Simulation summary

Calculations on the P_i defect in zinc-blende aluminum arsenide in F-43m, no. 216 (q = -1, defect density 1×10²⁰ cm⁻³, without phonon-carrier scattering) with PBEsol (partly with r2SCAN force constants) + T-matrix and Boltzmann transport (remark: the same calculation in r2SCAN missed its lab check on dopants that give free carriers; the defect's scattering is probably a little low; from a small supercell, whose images affect the defect strongly) yield a thermal conductivity (lattice part, 200 K) of 32.7 W/mK, a thermal conductivity (lattice part, 400 K) of 20.1 W/mK and a thermal conductivity (lattice part, 600 K) of 14.8 W/mK.

With TASK on r2SCAN geometries, we obtain for InGaZnO4 (R3m) with S on 1.56% of the O sites (7.7×10²⁰ cm⁻³) (crystal with Ga and Zn in separate layers, periodic array of neutral dopants, site beside 1 Ga and 3 Zn, at the undoped r2SCAN lattice, site symmetry 3m, no spin-orbit coupling) (remark: not checked against measurements; another form is close in energy, and other methods may prefer it) a host-band free-carrier count per dopant of 0.00.

Calculations on interstitial B in YAl3N4 in Cm (an ordered alloy) with DD-RSH-CAM yield a shortest B–N bond length, q = +2 of 1.56 Å.

With rev-vdW-DF2, we obtain for N adatom on freestanding monolayer 1T-ZrS2 (remark: the same atoms are lower as another defect; not checked against measurements) a binding energy of the free neutral atom to the sheet (positive if bound) of 2.33 eV.